| compound | symmetry | method | result |
|---|---|---|---|
| ordered Zn0.5Cd0.5AlCl4 | No. 1 | SevenNet-l3i5+D3(BJ) (machine-learned potential) | shear modulus (Hill average) 5.61 GPa; Young's modulus (Hill average) 13.84 GPa; highest zone-centre vibration of the computed cell 510.8 cm⁻¹; energy of mixing from CdAlCl4 and ZnAlCl4 in the P-1 structure 0.907 meV/atom; Poisson's ratio (Hill average) 0.234 |
| YLiS2 | No. 164 | PET-OMAD-S (machine-learned potential) | shear modulus (Hill average) 26.05 GPa; Young's modulus (Hill average) 65.85 GPa; elastic constant C11 114.3 GPa; elastic constant C12 35.22 GPa; elastic constant C13 10.33 GPa; elastic constant C33 87.43 GPa |
| Al5As3Se3 | No. 25 | PET-MAD-S 1.6 (machine-learned potential) | shear modulus (Hill average) 29.41 GPa; Young's modulus (Hill average) 73.58 GPa; Poisson's ratio (Hill average) 0.251; longitudinal speed of sound in a polycrystal 4.865 km/s; transverse speed of sound in a polycrystal 2.805 km/s; elastic Debye temperature 321.0 K |
| PbSrS2 | No. 123 | GGA-PBEsol | shear modulus (Hill average) 31.25 GPa; Young's modulus (Hill average) 79.26 GPa; highest zone-centre vibration of the computed cell 215.8 cm⁻¹; Poisson's ratio (Hill average) 0.268; longitudinal speed of sound in a polycrystal 4.162 km/s; transverse speed of sound in a polycrystal 2.342 km/s |